SnMg2S3 (P-3m1, trigonal), (10-10)-oriented surface, 16.4 Å film
functional: r2SCAN+D3(BJ)
specific surface energy: 0.9 J/m^2

W2C (Pbcn), neutral C vacancy, 24-atom cell
functional: DFT-r2SCAN
electronic density of states near the Fermi level (within about 0.4 eV): 0.452 states/eV per atom